DFT results

crystal	space group	theory	result
Cu2Nb8O21	C2/m	r2SCAN meta-GGA	elongation of the equilibrium morphology 1.2; flatness of the equilibrium crystal shape 1.311; fraction of the Wulff shape covered by the predominant {hkl} family 22 %; average surface energy γ_avg of the Wulff particle 0.97 J/m^2; nanoparticle formation energy (size 5 nm) -2.560 eV/atom
Ni3Sn	Pmmn	r2SCAN meta-GGA	calculated density 9.76 g/cc; energy above the convex hull of competing phases 14 meV/atom; cohesive energy 4.43 eV/atom; total DOS at the Fermi energy 0.57 per eV per atom
BaLaCuSe3	Pnma	r2SCAN+rVV10	formation energy per atom -1.88 eV/atom
ErB2C2	P4/mbm	r2SCAN meta-GGA	bulk modulus K 193 GPa